Relaxed structures from a DFT study of Mg on Si's site in GeSi3 (P-4m2)

They can include metastable forms and reference structures, such as a clean host or a free molecule. Learned potentials proposed many of the starting structures, and made any amorphous part.

A periodic cell (Ge24MgSi71, atomic moments summing to 0.9 μB), relaxed in r2SCAN:
96
Lattice="7.7711 0 -10.9852 3.8855 11.6566 -5.4926 7.7711 3.8855 10.9852" pbc="T T T"
Si 9.729 9.716 -13.749
Si 9.715 7.777 -12.391
Si 9.7 11.643 -12.372
Si 13.607 11.631 -12.376
Ge 11.657 7.774 -10.992
Ge 11.653 11.659 -10.986
Si 11.645 5.835 -9.584
Si 7.766 5.873 -9.583
Si 7.77 9.71 -9.576
Si 11.657 9.716 -9.583
Si 15.531 13.594 -9.589
Mg 7.783 1.964 -9.526
Si 9.708 5.837 -8.243
Si 9.716 9.713 -8.24
Si 13.597 9.713 -8.238
Si 9.935 1.961 -8.083
Si 5.793 3.911 -6.853
Si 9.734 3.925 -6.851
Si 5.822 7.767 -6.895
Si 9.715 7.774 -6.891
Si 13.593 7.774 -6.895
Si 5.818 11.62 -6.918
Si 9.704 11.658 -6.895
Si 13.598 11.658 -6.893
Ge 3.856 3.901 -5.452
Ge 7.763 3.886 -5.486
Ge 11.678 3.91 -5.455
Ge 7.767 7.766 -5.497
Ge 11.655 7.775 -5.487
Ge 7.756 11.649 -5.502
Ge 11.652 11.663 -5.502
Ge 15.543 11.657 -5.494
Si 3.881 1.943 -4.085
Si 7.766 1.945 -4.085
Si 3.878 5.838 -4.078
Si 7.774 5.831 -4.084
Si 11.674 5.853 -4.057
Si 3.888 9.703 -4.129
Si 7.769 9.714 -4.093
Si 11.646 9.728 -4.097
Si 15.536 9.716 -4.089
Si 11.683 13.606 -4.093
Si 15.553 13.602 -4.09
Si 5.818 9.705 -2.768
Si 9.708 9.71 -2.752
Si 13.583 9.726 -2.761
Si 5.821 1.939 -2.746
Si 9.71 1.941 -2.746
Si 5.828 5.826 -2.747
Si 9.716 5.827 -2.74
Si 13.615 5.822 -2.724
Si 17.479 9.729 -2.75
Si 9.753 13.597 -2.746
Si 13.616 13.601 -2.748
Si 1.952 3.889 -1.417
Si 5.828 3.886 -1.402
Si 9.719 3.885 -1.396
Si 13.616 3.854 -1.412
Si 5.828 7.775 -1.408
Si 9.711 7.774 -1.401
Si 13.591 7.787 -1.41
Si 9.715 11.653 -1.407
Si 13.6 11.66 -1.402
Ge 15.54 7.919 -0.075
Ge 3.884 3.888 -0.001
Ge 7.771 3.89 -0.002
Ge 11.672 3.884 -0.005
Ge 7.766 7.77 -0.004
Ge 11.651 7.774 0
Ge 7.786 11.639 0.012
Ge 11.657 11.653 -0.002
Ge 15.547 11.689 -0.01
Ge 15.526 15.538 0.019
Si 3.935 1.942 1.394
Si 7.743 5.834 1.403
Si 11.614 5.83 1.401
Si 7.773 9.702 1.415
Si 11.651 9.715 1.406
Si 11.65 13.596 1.4
Si 5.809 5.828 2.746
Si 9.676 5.827 2.744
Si 13.591 9.716 2.745
Si 9.7 13.585 2.733
Si 13.604 13.583 2.73
Si 9.714 9.706 2.752
Si 13.408 5.854 2.882
Si 5.825 3.888 4.092
Si 9.712 3.887 4.09
Si 9.711 7.767 4.097
Si 9.713 11.65 4.09
Ge 7.769 3.884 5.496
Ge 7.763 7.772 5.492
Ge 11.652 11.64 5.494
Ge 11.67 15.505 5.455
Si 7.772 5.834 6.897
Si 9.707 5.813 8.245

A periodic cell (Ge24MgSi71, charge +1, atomic moments summing to 0.4 μB), relaxed in r2SCAN:
96
Lattice="7.7711 0 -10.9852 3.8855 11.6566 -5.4926 7.7711 3.8855 10.9852" pbc="T T T"
Si 9.731 9.721 -13.755
Si 9.717 7.777 -12.387
Si 13.616 11.62 -12.369
Si 9.732 11.652 -12.397
Ge 11.657 7.771 -10.987
Ge 11.662 11.665 -10.984
Si 11.647 5.831 -9.582
Si 7.754 5.88 -9.561
Si 7.78 9.713 -9.586
Si 11.656 9.715 -9.587
Si 15.535 13.596 -9.581
Mg 7.786 1.987 -9.51
Si 9.711 5.836 -8.243
Si 9.717 9.708 -8.241
Si 13.594 9.712 -8.24
Si 13.598 13.596 -8.234
Si 9.954 1.943 -8.085
Si 9.725 3.917 -6.861
Si 5.823 7.776 -6.883
Si 9.713 7.77 -6.89
Si 13.587 7.775 -6.895
Si 5.827 11.619 -6.907
Si 9.709 11.649 -6.897
Si 13.598 11.652 -6.894
Si 5.787 3.927 -6.843
Ge 7.762 3.877 -5.486
Ge 11.678 3.899 -5.461
Ge 3.875 7.755 -5.477
Ge 7.769 7.765 -5.491
Ge 11.651 7.77 -5.486
Ge 3.908 11.638 -5.51
Ge 7.767 11.644 -5.499
Ge 11.654 11.662 -5.501
Ge 15.54 11.658 -5.491
Si 3.88 1.94 -4.082
Si 7.768 1.943 -4.08
Si 3.874 5.825 -4.064
Si 7.768 5.824 -4.089
Si 11.663 5.845 -4.063
Si 3.9 9.702 -4.121
Si 7.773 9.711 -4.09
Si 11.637 9.723 -4.099
Si 15.531 9.711 -4.084
Si 11.682 13.601 -4.095
Si 15.552 13.599 -4.086
Si 5.825 9.697 -2.761
Si 13.574 9.736 -2.764
Si 13.611 13.604 -2.751
Si 5.822 1.932 -2.743
Si 5.827 5.819 -2.742
Si 9.709 5.824 -2.743
Si 13.606 5.816 -2.727
Si 9.705 9.711 -2.747
Si 17.461 9.722 -2.73
Si 9.763 13.597 -2.739
Si 1.949 3.858 -1.39
Si 5.828 3.878 -1.402
Si 9.716 3.883 -1.398
Si 13.62 3.864 -1.395
Si 5.825 7.766 -1.405
Si 9.696 7.771 -1.405
Si 13.561 7.782 -1.417
Si 9.714 11.653 -1.404
Si 13.594 11.661 -1.401
Ge 15.5 7.974 -0.093
Ge 3.891 3.885 0.008
Ge 7.77 3.885 -0.002
Ge 11.666 3.882 -0.004
Ge 7.758 7.769 0.001
Ge 11.625 7.783 0
Ge 7.792 11.642 0.02
Ge 11.652 11.661 0.001
Ge 15.542 11.696 -0.02
Si 3.952 1.934 1.397
Si 7.736 5.83 1.398
Si 11.592 5.829 1.393
Si 7.771 9.701 1.416
Si 11.641 9.721 1.406
Si 11.652 13.6 1.407
Si 9.659 5.834 2.749
Si 9.705 13.592 2.746
Si 13.606 13.592 2.732
Si 5.81 5.829 2.751
Si 9.706 9.711 2.757
Si 13.57 9.732 2.754
Si 13.367 5.888 2.882
Si 5.826 3.889 4.091
Si 9.711 3.888 4.084
Si 9.699 7.771 4.098
Si 9.714 11.652 4.098
Ge 7.769 3.885 5.499
Ge 11.646 3.9 5.489
Ge 7.752 7.771 5.497
Ge 11.605 7.784 5.539
Si 7.766 5.831 6.899
Si 9.695 5.806 8.249

A periodic cell (Ge24MgSi71, charge -2), relaxed in r2SCAN:
96
Lattice="7.7711 0 -10.9852 3.8855 11.6566 -5.4926 7.7711 3.8855 10.9852" pbc="T T T"
Si 9.736 9.729 -13.741
Si 9.711 7.782 -12.405
Si 9.672 11.667 -12.376
Si 13.632 11.654 -12.384
Ge 7.781 7.794 -10.987
Ge 11.655 7.775 -10.997
Ge 7.765 11.638 -10.955
Ge 11.654 11.659 -11.011
Si 7.771 5.842 -9.625
Si 11.634 5.828 -9.592
Si 7.765 9.705 -9.579
Si 11.66 9.721 -9.592
Si 15.532 13.578 -9.613
Mg 7.776 1.948 -9.539
Si 5.84 5.808 -8.25
Si 5.841 9.693 -8.254
Si 9.862 1.942 -8.156
Si 9.696 5.813 -8.246
Si 9.716 9.712 -8.242
Si 13.602 9.711 -8.239
Si 5.785 3.874 -6.878
Si 9.755 3.878 -6.875
Si 5.823 7.754 -6.913
Si 9.711 7.76 -6.906
Si 13.595 7.767 -6.897
Si 5.809 11.618 -6.917
Si 9.698 11.661 -6.903
Si 13.601 11.661 -6.903
Ge 3.878 3.897 -5.456
Ge 7.769 3.877 -5.514
Ge 11.666 3.916 -5.46
Ge 3.897 7.744 -5.492
Ge 7.765 7.763 -5.501
Ge 11.652 7.767 -5.493
Ge 7.753 11.661 -5.497
Ge 11.647 11.667 -5.513
Ge 15.549 11.655 -5.5
Si 3.869 1.939 -4.086
Si 7.763 1.938 -4.1
Si 3.88 5.832 -4.084
Si 7.779 5.816 -4.097
Si 11.69 5.845 -4.055
Si 3.888 9.702 -4.141
Si 7.768 9.71 -4.098
Si 11.641 9.729 -4.116
Si 15.537 9.717 -4.09
Si 11.701 13.599 -4.092
Si 15.565 13.6 -4.095
Si 5.817 1.944 -2.755
Si 9.711 1.943 -2.762
Si 1.956 5.842 -2.759
Si 5.833 5.827 -2.751
Si 5.816 9.723 -2.767
Si 9.71 9.716 -2.752
Si 13.57 9.722 -2.773
Si 9.762 13.596 -2.762
Si 1.94 1.942 -2.729
Si 9.722 5.826 -2.745
Si 13.623 5.84 -2.717
Si 13.631 13.604 -2.746
Si 1.928 3.92 -1.421
Si 5.821 3.884 -1.402
Si 9.724 3.88 -1.403
Si 13.613 3.852 -1.425
Si 5.831 7.78 -1.419
Si 9.721 7.772 -1.402
Si 13.62 7.811 -1.415
Si 9.715 11.656 -1.403
Si 13.607 11.655 -1.411
Ge 15.545 7.829 -0.052
Ge 3.871 3.876 -0.002
Ge 7.772 3.885 -0.005
Ge 11.673 3.891 -0.003
Ge 7.769 7.768 -0.004
Ge 11.672 7.762 -0.003
Ge 7.771 11.607 0.012
Ge 11.662 11.65 -0.004
Si 3.934 1.939 1.422
Si 7.727 5.826 1.402
Si 11.611 5.825 1.421
Si 7.794 9.688 1.429
Si 11.66 9.704 1.403
Si 11.651 13.59 1.403
Si 5.794 5.821 2.746
Si 9.667 5.825 2.729
Si 9.684 13.589 2.72
Si 13.46 5.829 2.821
Si 9.728 9.694 2.766
Si 5.824 3.876 4.093
Si 9.719 3.891 4.092
Si 9.721 7.752 4.102
Si 9.725 11.654 4.083
Ge 11.653 15.494 5.438
Ge 7.772 3.88 5.492
Ge 7.77 7.771 5.494
Si 7.777 5.825 6.898

A periodic cell (Ge24MgSi71, charge -1, atomic moments summing to 0.5 μB), relaxed in r2SCAN:
96
Lattice="7.7711 0 -10.9852 3.8855 11.6566 -5.4926 7.7711 3.8855 10.9852" pbc="T T T"
Si 9.72 5.85 -13.736
Si 9.731 9.733 -13.738
Si 9.708 7.785 -12.39
Si 9.681 11.672 -12.381
Si 13.632 11.662 -12.379
Ge 7.775 7.776 -10.981
Ge 11.65 7.77 -10.986
Ge 7.763 11.638 -10.961
Ge 11.655 11.668 -11.011
Si 7.762 5.833 -9.57
Si 11.633 5.823 -9.584
Si 7.761 9.703 -9.57
Si 11.653 9.725 -9.597
Si 15.529 13.582 -9.599
Mg 7.784 1.954 -9.543
Si 9.866 1.953 -8.162
Si 9.705 5.814 -8.228
Si 5.832 9.691 -8.246
Si 9.714 9.714 -8.242
Si 13.594 9.709 -8.244
Si 5.786 3.879 -6.871
Si 9.756 3.878 -6.866
Si 5.824 7.761 -6.894
Si 9.71 7.767 -6.901
Si 13.591 7.77 -6.893
Si 5.827 11.627 -6.922
Si 9.703 11.661 -6.902
Si 13.6 11.652 -6.902
Ge 3.874 3.903 -5.457
Ge 7.769 3.874 -5.512
Ge 11.669 3.91 -5.456
Ge 3.885 7.765 -5.49
Ge 7.77 7.768 -5.492
Ge 11.649 7.771 -5.489
Ge 7.762 11.663 -5.495
Ge 11.651 11.669 -5.51
Ge 15.54 11.656 -5.491
Si 3.881 1.942 -4.088
Si 7.768 1.94 -4.096
Si 3.879 5.844 -4.077
Si 7.769 5.815 -4.099
Si 11.671 5.844 -4.062
Si 3.888 9.724 -4.123
Si 7.765 9.717 -4.094
Si 11.637 9.729 -4.111
Si 15.539 9.71 -4.086
Si 11.697 13.598 -4.088
Si 15.562 13.602 -4.089
Si 5.825 1.945 -2.752
Si 5.819 9.73 -2.757
Si 9.706 9.714 -2.751
Si 13.574 9.726 -2.774
Si 9.766 13.598 -2.754
Si 1.942 1.935 -2.745
Si 9.708 1.942 -2.75
Si 5.829 5.832 -2.743
Si 9.71 5.831 -2.745
Si 13.604 5.834 -2.729
Si 13.628 13.598 -2.745
Si 1.953 3.897 -1.423
Si 5.822 3.885 -1.403
Si 9.719 3.885 -1.402
Si 13.591 3.855 -1.431
Si 5.82 7.785 -1.41
Si 9.707 7.774 -1.4
Si 13.581 7.797 -1.42
Si 9.714 11.655 -1.403
Si 13.602 11.65 -1.402
Ge 15.532 7.903 -0.107
Ge 3.882 3.875 0.006
Ge 7.77 3.882 -0.003
Ge 11.662 3.893 0.003
Ge 7.758 7.769 0.002
Ge 11.648 7.761 0.004
Ge 7.776 11.62 0.015
Ge 11.656 11.651 0
Si 3.944 1.938 1.426
Si 7.722 5.823 1.402
Si 11.593 5.827 1.427
Si 7.785 9.696 1.426
Si 11.653 9.706 1.404
Si 11.651 13.595 1.404
Si 5.794 5.826 2.749
Si 9.652 5.825 2.739
Si 9.687 13.582 2.724
Si 13.447 5.847 2.811
Si 9.721 9.699 2.764
Si 13.587 9.7 2.756
Si 5.824 3.882 4.094
Si 9.717 3.885 4.092
Si 9.718 7.759 4.102
Si 9.713 11.652 4.091
Ge 11.651 15.495 5.401
Ge 7.77 3.884 5.492
Ge 7.767 7.766 5.494
Si 7.768 5.825 6.902

A periodic cell (Ge12MgSi35, net moment 2 μB), relaxed in HSE06 with forces of up to 0.13 eV/Å left:
48
Lattice="-3.8855 -7.7711 -5.4926 3.8855 -7.7711 5.4926 -7.7711 3.8855 5.4926" pbc="T T T"
Si -6.043 -5.831 -2.65
Si -1.974 -11.64 -1.448
Si -5.84 -7.782 -1.386
Si -1.895 -7.765 -1.376
Si -5.845 -3.878 -1.384
Si -1.905 -3.888 -1.378
Ge -3.87 -7.76 -0.014
Ge -7.776 -3.87 0.03
Ge -3.869 -3.887 -0.013
Mg -0.003 -13.593 1.447
Si -3.892 -9.706 1.383
Si -0.014 -9.736 1.42
Si -7.749 -5.831 1.4
Si -3.868 -5.823 1.386
Si 0.003 -5.833 1.404
Si -7.705 -1.93 1.44
Si -3.844 -1.95 1.393
Si 0.032 -1.919 1.413
Si 1.925 -9.755 2.734
Si -5.832 -9.712 2.729
Si -1.965 -9.718 2.747
Si -9.691 -5.788 2.74
Si -5.8 -5.816 2.733
Si -1.937 -5.831 2.746
Si 1.935 -5.837 2.739
Si -5.765 -1.944 2.744
Si -1.918 -1.937 2.741
Si -9.553 -1.94 2.825
Si 1.9 -7.799 4.046
Si -5.805 -11.657 4.067
Si -5.798 -7.766 4.063
Si -1.947 -7.775 4.089
Si -5.815 -3.887 4.089
Si -1.937 -3.884 4.08
Si -5.82 -0.001 4.089
Ge -7.786 -7.631 5.349
Ge -3.881 -7.781 5.506
Ge -0.006 -7.783 5.492
Ge -7.749 -3.902 5.512
Ge -3.878 -3.892 5.491
Ge -0.004 -3.88 5.489
Ge -7.752 0.013 5.51
Ge -3.892 -0.011 5.513
Si -3.917 -5.833 6.884
Si -0.07 -5.832 6.877
Si -3.898 -1.958 6.893
Si -1.988 -5.837 8.23
Ge -3.908 -4.01 10.845

A periodic cell (Ge12MgSi35, charge -1, net moment 1 μB), relaxed in HSE06:
48
Lattice="-3.8855 -7.7711 -5.4926 3.8855 -7.7711 5.4926 -7.7711 3.8855 5.4926" pbc="T T T"
Si -5.966 -5.835 -2.663
Si -1.966 -11.629 -1.453
Si -5.87 -7.765 -1.37
Si -1.89 -7.755 -1.37
Si -5.877 -3.895 -1.372
Si -1.899 -3.876 -1.362
Ge -3.878 -7.76 -0.019
Ge 0.022 -7.799 0.036
Ge -7.787 -3.852 0.043
Ge -3.882 -3.874 -0.018
Ge 0.019 -3.846 0.037
Mg 0.002 -13.607 1.445
Si -0.015 -9.775 1.396
Si -3.887 -9.71 1.375
Si -7.762 -5.822 1.405
Si -3.864 -5.815 1.377
Si 0.002 -5.827 1.402
Si -3.853 -1.947 1.401
Si 0.022 -1.881 1.405
Si -7.735 -1.925 1.455
Si 1.918 -9.762 2.722
Si -5.824 -9.715 2.725
Si -1.96 -9.74 2.746
Si -9.703 -5.779 2.743
Si -5.796 -5.806 2.717
Si 1.925 -5.837 2.748
Si -5.783 -1.935 2.749
Si -1.937 -5.832 2.75
Si -9.583 -1.922 2.845
Si -1.922 -1.919 2.751
Si -5.797 -11.678 4.045
Si -5.803 -7.751 4.04
Si 1.906 -7.814 4.038
Si -1.94 -7.789 4.086
Si -5.82 -3.885 4.09
Si -1.928 -3.879 4.083
Si -5.822 0.006 4.098
Ge -7.772 -7.703 5.338
Ge -3.888 -7.788 5.494
Ge 0.006 -7.782 5.492
Ge -3.879 -3.89 5.49
Ge 0.009 -3.898 5.495
Ge -3.898 -0.02 5.533
Si -3.914 -5.84 6.879
Si -0.034 -5.846 6.899
Si -3.905 -1.963 6.908
Si -1.967 -5.849 8.2
Ge -3.893 -3.969 10.817

A periodic cell (Ge12MgSi35, charge -2), relaxed in HSE06:
48
Lattice="-3.8855 -7.7711 -5.4926 3.8855 -7.7711 5.4926 -7.7711 3.8855 5.4926" pbc="T T T"
Si -5.963 -5.836 -2.663
Si -1.932 -11.618 -1.44
Si -5.868 -7.771 -1.381
Si -1.886 -7.755 -1.38
Si -5.879 -3.893 -1.381
Si -1.887 -3.877 -1.374
Ge -3.865 -11.666 -0.001
Ge -3.877 -7.767 -0.02
Ge 0.02 -7.777 0.046
Ge -3.875 -3.873 -0.027
Ge 0.022 -3.871 0.05
Ge -7.797 -3.849 0.033
Mg -0.003 -13.598 1.42
Si -3.896 -9.711 1.388
Si -0.013 -9.74 1.355
Si -7.765 -5.821 1.398
Si -3.865 -5.811 1.37
Si 0.015 -5.828 1.406
Si -3.849 -1.947 1.395
Si 0.03 -1.913 1.361
Si -7.748 -1.924 1.451
Si 1.902 -9.755 2.713
Si -1.948 -9.734 2.734
Si -9.717 -5.792 2.735
Si -5.795 -5.81 2.717
Si -1.936 -5.833 2.747
Si -5.785 -1.933 2.741
Si -1.905 -1.929 2.736
Si -5.833 -9.716 2.751
Si 1.928 -5.842 2.773
Si -9.599 -1.922 2.844
Si 1.945 -7.833 4.044
Si -5.836 -11.69 4.062
Si -1.942 -7.79 4.086
Si -5.835 -7.737 4.054
Si -5.824 -3.88 4.086
Si -1.926 -3.879 4.082
Si -5.824 0.005 4.092
Ge -7.774 -7.714 5.406
Ge -3.899 -7.784 5.488
Ge 0.022 -7.784 5.478
Ge -3.88 -3.889 5.491
Ge -3.896 -0.028 5.53
Si -0.028 -5.851 6.89
Si -3.917 -5.841 6.881
Si -3.909 -1.964 6.918
Si -1.961 -5.841 8.199
Ge -3.902 -3.94 10.897

A periodic cell (Ge12MgSi35, charge +2, net moment 2 μB), relaxed in HSE06:
48
Lattice="-3.8855 -7.7711 -5.4926 3.8855 -7.7711 5.4926 -7.7711 3.8855 5.4926" pbc="T T T"
Si -6.086 -5.833 -2.582
Si -1.983 -11.652 -1.448
Si -5.836 -7.81 -1.365
Si -1.936 -7.815 -1.361
Si -5.836 -3.852 -1.366
Si -1.948 -3.836 -1.355
Ge -3.886 -7.761 0.009
Ge -7.782 -3.889 0.022
Ge -3.889 -3.884 0.017
Si -3.888 -9.714 1.383
Si -0.016 -9.749 1.449
Si -7.749 -5.838 1.398
Si -3.87 -5.828 1.4
Si -0.008 -5.833 1.418
Si -7.708 -1.931 1.394
Si -3.872 -1.942 1.404
Si 0.004 -1.91 1.438
Mg 0.002 -13.581 1.478
Si -5.828 -9.714 2.712
Si -1.971 -9.712 2.746
Si -9.692 -5.802 2.715
Si -5.809 -5.806 2.72
Si -1.943 -5.829 2.749
Si -1.946 -1.946 2.747
Si -5.789 -1.943 2.758
Si -9.455 -1.937 2.921
Si -5.785 -11.658 4.049
Si -5.777 -7.769 4.047
Si -1.941 -7.772 4.087
Si 1.892 -7.778 4.053
Si -5.809 -3.894 4.089
Si -1.936 -3.889 4.084
Si -5.815 0.006 4.085
Ge -7.765 -7.591 5.294
Ge -3.875 -7.769 5.486
Ge -0.01 -7.794 5.486
Ge -7.746 -3.898 5.481
Ge -3.873 -3.889 5.483
Ge -0.003 -3.874 5.481
Ge -7.751 0.009 5.483
Ge -3.899 -0.013 5.513
Si -3.896 -5.829 6.872
Si -0.05 -5.831 6.851
Si -3.89 -1.962 6.889
Si -5.821 -5.852 8.209
Si -1.968 -5.849 8.21
Si -5.827 -1.947 8.212
Ge -3.886 -4.044 10.798

A periodic cell (Ge12MgSi35), relaxed in HSE06:
48
Lattice="-3.8855 -7.7711 -5.4926 3.8855 -7.7711 5.4926 -7.7711 3.8855 5.4926" pbc="T T T"
Si -5.969 -5.834 -2.669
Si -1.989 -11.637 -1.459
Si -5.87 -7.76 -1.363
Si -1.898 -7.754 -1.363
Si -5.873 -3.898 -1.365
Si -1.912 -3.874 -1.351
Ge -3.882 -7.755 -0.019
Ge -7.777 -3.852 0.047
Ge -3.888 -3.874 -0.008
Ge 0.015 -3.831 0.022
Si -0.016 -9.803 1.428
Si -3.881 -9.706 1.371
Si -7.762 -5.825 1.407
Si -3.868 -5.819 1.386
Si -0.007 -5.829 1.406
Si -3.855 -1.948 1.412
Si 0.019 -1.851 1.437
Mg 0.005 -13.607 1.464
Si -7.725 -1.924 1.462
Si -5.82 -9.717 2.706
Si -9.692 -5.769 2.746
Si -5.802 -5.803 2.716
Si 1.924 -5.835 2.731
Si -1.967 -9.743 2.752
Si -1.942 -5.832 2.751
Si -9.574 -1.921 2.841
Si -5.781 -1.936 2.757
Si -1.93 -1.915 2.761
Si -5.772 -11.671 4.039
Si -5.78 -7.764 4.036
Si 1.882 -7.803 4.036
Si -1.937 -7.788 4.088
Si -5.816 -3.891 4.095
Si -1.926 -3.881 4.085
Si -5.819 0.01 4.105
Ge -7.771 -7.681 5.283
Ge -3.877 -7.79 5.496
Ge -0.004 -7.787 5.5
Ge -7.751 -3.926 5.513
Ge -3.875 -3.891 5.487
Ge 0.003 -3.896 5.498
Ge -3.896 -0.018 5.533
Si -3.912 -5.838 6.879
Si -0.039 -5.841 6.902
Si -3.904 -1.966 6.904
Si -5.842 -5.884 8.216
Si -1.972 -5.857 8.197
Ge -3.887 -3.995 10.758

A periodic cell (Ge12MgSi35, charge +1, net moment 3 μB), relaxed in HSE06:
48
Lattice="-3.8855 -7.7711 -5.4926 3.8855 -7.7711 5.4926 -7.7711 3.8855 5.4926" pbc="T T T"
Si -6.074 -5.833 -2.585
Si -1.967 -11.647 -1.442
Si -5.837 -7.809 -1.372
Si -1.928 -7.81 -1.368
Si -5.838 -3.853 -1.375
Si -1.936 -3.841 -1.366
Ge -3.886 -11.645 -0.011
Ge -3.883 -7.764 0.009
Ge -7.787 -3.887 0.021
Ge -3.883 -3.884 0.009
Mg -0.002 -13.59 1.438
Si -3.892 -9.714 1.389
Si -0.011 -9.72 1.418
Si -7.751 -5.835 1.397
Si -3.87 -5.823 1.394
Si -0.002 -5.832 1.409
Si -7.715 -1.931 1.39
Si -3.869 -1.942 1.396
Si 0.01 -1.937 1.41
Si -5.832 -9.713 2.729
Si -1.961 -9.709 2.74
Si -9.701 -5.811 2.72
Si -5.806 -5.811 2.727
Si -1.939 -5.828 2.747
Si -1.936 -1.948 2.74
Si -5.789 -1.942 2.755
Si -9.473 -1.937 2.914
Si -5.802 -11.664 4.054
Si -5.795 -7.761 4.051
Si -1.944 -7.772 4.083
Si 1.909 -7.787 4.052
Si -5.815 -3.889 4.085
Si -1.938 -3.887 4.082
Si -5.818 0.003 4.082
Ge -7.769 -7.615 5.347
Ge -3.882 -7.767 5.486
Ge -0.003 -7.789 5.482
Ge -7.746 -3.887 5.499
Ge -3.877 -3.887 5.486
Ge -7.749 -0.001 5.5
Ge -3.899 -0.015 5.515
Si -0.046 -5.833 6.849
Si -3.897 -5.83 6.873
Si -3.893 -1.961 6.892
Si -5.831 -5.847 8.209
Si -1.964 -5.842 8.217
Si -5.831 -1.948 8.226
Ge -3.891 -4.028 10.846

A periodic cell (Ge12MgSi35, charge +1, net moment 1 μB), relaxed in HSE06:
48
Lattice="-3.8855 -7.7711 -5.4926 3.8855 -7.7711 5.4926 -7.7711 3.8855 5.4926" pbc="T T T"
Si -6.101 -5.829 -2.572
Si -1.992 -11.637 -1.479
Si -5.824 -7.801 -1.354
Si -1.885 -7.774 -1.357
Si -5.836 -3.855 -1.352
Si -1.899 -3.872 -1.353
Ge -3.88 -11.644 -0.015
Ge -7.777 -7.781 0.029
Ge -3.852 -7.76 0.002
Ge -7.785 -3.863 0.043
Ge -3.861 -3.877 0.009
Si -0.012 -9.794 1.425
Si -3.877 -9.712 1.383
Si -7.751 -5.829 1.403
Si -3.862 -5.823 1.397
Si -0.005 -5.833 1.402
Si -3.859 -1.942 1.415
Si 0.019 -1.862 1.427
Mg -0.015 -13.603 1.485
Si -7.737 -1.924 1.457
Si -5.82 -9.712 2.712
Si -1.955 -9.722 2.747
Si -9.693 -5.769 2.728
Si -5.802 -5.808 2.723
Si -1.925 -1.932 2.747
Si -1.933 -5.83 2.751
Si -5.787 -1.941 2.753
Si -9.588 -1.937 2.863
Si -5.785 -11.659 4.048
Si 1.88 -7.802 4.016
Si -5.788 -7.77 4.051
Si -1.944 -7.778 4.09
Si -5.808 -3.893 4.092
Si -1.931 -3.883 4.082
Si -5.809 0.009 4.093
Ge -7.797 -7.659 5.283
Ge -3.881 -7.789 5.5
Ge -0.003 -7.798 5.484
Ge -7.737 -3.923 5.505
Ge -3.872 -3.89 5.483
Ge -7.744 0.04 5.504
Si -3.907 -5.835 6.871
Si -0.048 -5.833 6.851
Si -3.891 -1.965 6.896
Si -5.835 -5.888 8.208
Si -1.971 -5.847 8.208
Si -5.842 -1.949 8.209
Ge -3.912 -4.003 10.766

A periodic cell (Ge12MgSi35, charge +1, net moment 1 μB), relaxed in DD-RSH-CAM with forces of up to 0.15 eV/Å left:
48
Lattice="-3.8855 -7.7711 -5.4926 3.8855 -7.7711 5.4926 -7.7711 3.8855 5.4926" pbc="T T T"
Si -6.12 -5.828 -2.571
Si -1.995 -11.638 -1.487
Si -5.818 -7.804 -1.363
Si -1.874 -7.767 -1.361
Si -5.83 -3.852 -1.36
Si -1.887 -3.883 -1.359
Ge -3.885 -11.642 -0.017
Ge -7.778 -7.778 0.024
Ge -3.846 -7.758 -0.002
Ge -7.785 -3.864 0.042
Ge -3.852 -3.881 0.003
Si -0.008 -9.796 1.439
Si -3.877 -9.709 1.385
Si -7.748 -5.829 1.406
Si -3.863 -5.823 1.398
Si -0.003 -5.831 1.408
Si -3.853 -1.945 1.415
Si 0.028 -1.858 1.442
Mg -0.027 -13.6 1.51
Si -7.734 -1.927 1.463
Si -5.818 -9.711 2.714
Si -1.957 -9.719 2.747
Si -9.684 -5.763 2.736
Si -5.801 -5.81 2.725
Si -1.935 -5.831 2.749
Si -5.781 -1.942 2.748
Si -1.923 -1.935 2.746
Si -9.598 -1.941 2.846
Si -5.787 -11.654 4.046
Si -5.788 -7.772 4.049
Si 1.878 -7.8 4.006
Si -1.95 -7.775 4.084
Si -5.81 -3.893 4.084
Si -1.935 -3.886 4.075
Si -5.811 0.008 4.084
Ge -7.804 -7.66 5.284
Ge -3.883 -7.793 5.505
Ge -0.006 -7.8 5.481
Ge -7.734 -3.927 5.513
Ge -3.875 -3.889 5.484
Ge -7.74 0.046 5.512
Si -0.061 -5.833 6.849
Si -3.911 -5.835 6.874
Si -3.887 -1.962 6.897
Si -5.831 -5.896 8.217
Si -1.979 -5.845 8.212
Si -5.838 -1.946 8.208
Ge -3.919 -4 10.769

A periodic cell (Ge12MgSi35, charge -1, net moment 1 μB), relaxed in DD-RSH-CAM:
48
Lattice="-3.8855 -7.7711 -5.4926 3.8855 -7.7711 5.4926 -7.7711 3.8855 5.4926" pbc="T T T"
Si -5.964 -5.836 -2.666
Si -1.965 -11.629 -1.458
Si -5.869 -7.767 -1.375
Si -1.888 -7.754 -1.375
Si -5.878 -3.895 -1.377
Si -1.898 -3.873 -1.366
Ge -3.877 -7.759 -0.02
Ge 0.022 -7.8 0.038
Ge -7.788 -3.851 0.045
Ge -3.882 -3.873 -0.019
Ge 0.02 -3.845 0.04
Mg 0.002 -13.607 1.447
Si -0.018 -9.777 1.401
Si -3.888 -9.708 1.38
Si -7.761 -5.824 1.41
Si -3.863 -5.814 1.381
Si 0.002 -5.828 1.408
Si -3.852 -1.948 1.407
Si 0.024 -1.878 1.41
Si -7.736 -1.924 1.462
Si 1.915 -9.763 2.719
Si -5.825 -9.715 2.725
Si -1.962 -9.74 2.746
Si -9.703 -5.779 2.744
Si -5.794 -5.805 2.717
Si -5.782 -1.935 2.749
Si -1.938 -5.832 2.751
Si 1.923 -5.838 2.75
Si -9.587 -1.92 2.844
Si -1.92 -1.92 2.75
Si -5.796 -11.678 4.04
Si -5.802 -7.751 4.035
Si 1.907 -7.817 4.032
Si -1.94 -7.789 4.082
Si -5.821 -3.884 4.085
Si -1.927 -3.878 4.078
Si -5.823 0.007 4.092
Ge -7.771 -7.705 5.34
Ge -3.888 -7.789 5.494
Ge 0.008 -7.784 5.492
Ge -3.879 -3.89 5.489
Ge 0.01 -3.898 5.495
Ge -3.898 -0.021 5.533
Si -3.916 -5.84 6.884
Si -0.034 -5.847 6.902
Si -3.908 -1.964 6.915
Si -1.967 -5.848 8.198
Ge -3.893 -3.966 10.818
